Crystal; Case; Method; Remark; Result
wurtzite zinc(II) oxide; diffusion of interstitial hydrogen, path: the lowest for long-range travel, charge +1; r2SCAN; "a rival form or path lies close; not checked against measurements"; "migration volume (positive if pressure raises the barrier) -5.1 Å3; ∂E_m/∂ε_biax in the (001) plane, tensile strain positive -8 meV/%; min. dE_m/dε over orientations (uniaxial stress ∥ [100], tensile ε > 0) -7 meV/%; highest change in migration barrier per unit tensile strain over all orientations, uniaxial stress along [100] 0 meV/%"
face-centered cubic iridium; diffusion of interstitial helium, path: the lowest for long-range travel; r2SCAN; the same calculation in PBEsol missed its lab check; "migration volume (positive if pressure raises the barrier) 0.7 Å3; lowest slope of migration energy vs. tensile biaxial strain in the (111) plane among hop orientations -139 meV/%; dE_m/dε for in-plane biaxial strain, (111) plane (ε > 0 in tension, max. over orientations) 93 meV/%; min. dE_m/dε over orientations (uniaxial stress ∥ [100], tensile ε > 0) -17 meV/%; highest change in migration barrier per unit tensile strain over all orientations, uniaxial stress along [100] 14 meV/%"